DFT results

gaseous Te(NH2)(OtBu), name: amido(tert-butoxo)tellurium by ωB97X-D3(BJ) => Hirshfeld charge on the Te atom 0.26 e, Hirshfeld charge on the amido ligand -0.08 e, Hirshfeld charge on the tert-butoxo ligand -0.18 e
pristine Ag(111), ordered monolayer of C6H6O (R-OH → RO* + ½ H2, R = phenyl), 3.97 × 10¹⁴ molecules/cm², 2 per cell by r²SCAN+rVV10 on rev-vdW-DF2 geometries (remark: this kind of calculation missed its lab check; such changes were mostly too negative) => change in work function on coating 0.05 eV
SiBrCH₃* → CH₃* + SiBr* on the Mo/Si-terminated tetragonal MoSi₂(110) surface by r²SCAN+rVV10//rev-vdW-DF2 (remark: not checked against measurements) => reaction energy (each species adsorbed separately) 0.35 eV
amorphous In-Ga oxide (In:Ga = 1:5), O atom (bonded to 3 Ga; 2.58 Å from the defect) at an O vacancy with two H 3.9 and 4.1 Å away (charge 0; as two H on metals; the missing O was bonded to 3 Ga; the metals nearest to the vacant site are Ga at 2.1 Å, Ga at 2.1 Å, Ga at 2.8 Å, Ga at 2.9 Å and Ga at 2.9 Å) by LAK on r²SCAN geometries (remark: such values missed their lab check; a learned potential made the glass; includes a lasting rearrangement of the glass) => quadrupole coupling C_Q of ¹⁷O 4.88 MHz